- B2Fe5Si (I4/mcm): PBEsol+DMFT largest lasting moment of a d shell in the paramagnet 1.146 μB, largest instantaneous moment of a d shell 2.029 μB
- CoMo2W2 (Cm), (0 1 0) surface, 7.8 Å film: PBEsol+DMFT largest lasting moment of a d shell in the paramagnet 0.876 μB, largest instantaneous moment of a d shell 1.823 μB, mass enhancement of the quasiparticles 1.659
- Ti3AlB4 (Pmmm), neutral B vacancy (8-fold site), 32-atom cell: PBEsol+DMFT largest lasting moment of a d shell in the paramagnet 0.114 μB, largest instantaneous moment of a d shell 1.601 μB
- CrPPd (P-62m), (10-10) surface, 16.4 Å film: PBEsol+DMFT largest lasting moment of a d shell in the paramagnet 4.006 μB, largest instantaneous moment of a d shell 4.145 μB
- TiAu2 (I4/mmm): PBEsol+DMFT largest lasting moment of a d shell in the paramagnet 0.426 μB, largest instantaneous moment of a d shell 1.687 μB
- B2 FeSi, As replacing Fe, 1 in 16: PBEsol+DMFT largest lasting moment of a d shell in the paramagnet 0.220 μB, largest instantaneous moment of a d shell 1.616 μB
- MnPdPt14 (P4/mmm): PBEsol+DMFT largest lasting moment of a d shell in the paramagnet 3.619 μB, largest instantaneous moment of a d shell 3.740 μB
- D019 InNi3, Cr replacing In, 1 in 6: PBEsol+DMFT largest lasting moment of a d shell in the paramagnet 2.993 μB, largest instantaneous moment of a d shell 3.436 μB
- HfCoAl2 (P4/mmm): PBEsol+DMFT largest lasting moment of a d shell in the paramagnet 0.320 μB, largest instantaneous moment of a d shell 1.357 μB
- IrNiSb2Sr (P4/nmm): PBEsol+DMFT largest lasting moment of a d shell in the paramagnet 0.085 μB, largest instantaneous moment of a d shell 0.952 μB, mass enhancement of the quasiparticles 1.194
- wurtzite MgTe (P63mc), Cr substituting for Mg, 1 in 18: PBEsol+DMFT largest lasting moment of a d shell in the paramagnet 4.029 μB, largest instantaneous moment of a d shell 4.096 μB
- CuSb3Ti2 (P-4m2), As replacing Sb (5-fold site), 1 in 12: PBEsol+DMFT largest lasting moment of a d shell in the paramagnet 0.267 μB, largest instantaneous moment of a d shell 1.666 μB
- CoNi2Sn4 (C2/m), (1 1 0) surface, 7.6 Å film: PBEsol+DMFT largest lasting moment of a d shell in the paramagnet 0.283 μB, largest instantaneous moment of a d shell 1.398 μB, mass enhancement of the quasiparticles 1.331
- MnNi4P3Y2 (P-4m2), Re replacing Mn, 1 in 4: PBEsol+DMFT largest lasting moment of a d shell in the paramagnet 3.496 μB, largest instantaneous moment of a d shell 3.649 μB
- MnRh2Sc (Fm-3m): PBEsol+DMFT largest lasting moment of a d shell in the paramagnet 3.950 μB, largest instantaneous moment of a d shell 4.054 μB
- MnSe (R-3m), neutral antisite Se on the Mn sublattice (7-fold site), 24-atom cell: PBEsol+DMFT (remark: not the ground state) largest lasting moment of a d shell in the paramagnet 4.194 μB, largest instantaneous moment of a d shell 4.264 μB
- AlFe4W (F-43m): PBEsol+DMFT largest lasting moment of a d shell in the paramagnet 0.867 μB, largest instantaneous moment of a d shell 1.976 μB
- I5K2Mn (I4mm), neutral I vacancy (1-fold site), 32-atom cell: PBEsol+DMFT largest lasting moment of a d shell in the paramagnet 4.628 μB, largest instantaneous moment of a d shell 4.671 μB
- Ge2PdZr2 (P4/mbm): PBEsol+DMFT largest lasting moment of a d shell in the paramagnet 0.015 μB, largest instantaneous moment of a d shell 0.787 μB, mass enhancement of the quasiparticles 1.007
- Co5Nb (F-43m), Zr replacing Nb, 1 in 4: PBEsol+DMFT largest lasting moment of a d shell in the paramagnet 1.424 μB, largest instantaneous moment of a d shell 1.798 μB
- Br3NbTe (P2/c): PBEsol+DMFT largest lasting moment of a d shell in the paramagnet 0.044 μB, largest instantaneous moment of a d shell 1.592 μB
- pyrite-type N2Pd, Cd replacing Pd, 25% Cd: PBEsol+DMFT largest lasting moment of a d shell in the paramagnet 0.014 μB, largest instantaneous moment of a d shell 0.904 μB
- Co4CuPt2 (R-3m), (11-20) surface, 5.2 Å film: PBEsol+DMFT largest lasting moment of a d shell in the paramagnet 1.566 μB, largest instantaneous moment of a d shell 1.863 μB, mass enhancement of the quasiparticles 3.621
- Co (Fm-3m), Zr substituting for Co, 1 in 27: PBEsol+DMFT largest lasting moment of a d shell in the paramagnet 0.704 μB, largest instantaneous moment of a d shell 1.613 μB
- BaGa3Mn (P4/mmm): PBEsol+DMFT largest lasting moment of a d shell in the paramagnet 0.713 μB, largest instantaneous moment of a d shell 2.203 μB
- AlScTiZr (P4/nmm): PBEsol+DMFT largest lasting moment of a d shell in the paramagnet 0.176 μB, largest instantaneous moment of a d shell 1.647 μB, mass enhancement of the quasiparticles 1.091
- alpha-Sn (Fd-3m), Fe substituting for Sn, 3.12% Fe: PBEsol+DMFT largest lasting moment of a d shell in the paramagnet 2.819 μB, largest instantaneous moment of a d shell 2.941 μB
- Ni3Si2Sr (P6_3/mmc): PBEsol+DMFT largest lasting moment of a d shell in the paramagnet 0.069 μB, largest instantaneous moment of a d shell 0.990 μB
- CNVZr (R-3m), (11-20) surface, 6.2 Å film: PBEsol+DMFT largest lasting moment of a d shell in the paramagnet 0.264 μB, largest instantaneous moment of a d shell 1.780 μB, mass enhancement of the quasiparticles 1.205
- Cu2O4Y (C2/c), Cd replacing Cu, 1 in 8: PBEsol+DMFT largest lasting moment of a d shell in the paramagnet 0.671 μB, largest instantaneous moment of a d shell 0.902 μB
- MoReS6Ta (Cm): PBEsol+DMFT largest lasting moment of a d shell in the paramagnet 0.048 μB, largest instantaneous moment of a d shell 1.710 μB
- Al5RhY (P4/mmm), Cd replacing Al (12-fold site), 10% Cd: PBEsol+DMFT largest lasting moment of a d shell in the paramagnet 0.015 μB, largest instantaneous moment of a d shell 1.101 μB